HSE06 gives Fe on Ga's site next to interstitial Li in wurtzite GaN (P63mc) (charge +1, spin 5/2, about Cs symmetry, nucleus: Ga with 4 N at 1.94 to 1.95 Å, 3.19 Å from the atom with the most spin, mean of 2 alike, the higher in isotropic coupling's size of 2 such) (remark: the isotropic part lacks core polarization) a Fermi contact term for ⁶⁹Ga of 6.21 MHz and an axial hyperfine coupling constant b of ⁶⁹Ga (with A∥ = a + 2b) of 0.98 MHz.
r2SCAN on HSE06 geometries gives the Li<sub>Ga</sub>–C<sub>O</sub> complex in monoclinic Ga<sub>2</sub>O<sub>3</sub> (charge +1, spin 1/2, on the Ga site with 6 O at a mean 2.00 Å and the O site with 4 Ga at a mean 2.01 Å, about Cs symmetry, nucleus: Ga with 3 O at 1.83 to 1.84 Å and 1 C at 2.01 Å, 2.01 Å from the atom with the most spin) (remark: this charge is never the stable one; the isotropic part lacks core polarization; in a test radical the isotropic part was over 25% off the all-electron value) a Fermi contact term for ⁶⁹Ga of 415 MHz and an axial hyperfine coupling constant b of ⁶⁹Ga (with A∥ = a + 2b) of 17.5 MHz.